Calculated properties

Formula & Space group & Case & Theory & Remark & Result \\
\hline
CsNbCl6 & R-3m & W substituting for Nb, 1 in 4 & r2SCAN0 & doubtful & theoretical largest spacing between adjacent energy levels near the Fermi level 2.511 eV; theoretical electronic gap between occupied and empty levels 2.511 eV \\
hexagonal BaAu$_3$Ga$_2$ & P6/mmm, No. 191 & neutral Ga vacancy defect (VGa), 36-atom host supercell, chemical potentials taken from the elemental phases & hybrid DFT (HSE06) & doubtful: it includes the strain energy of another functional's geometry & formation energy E$_f$ 0.87 eV \\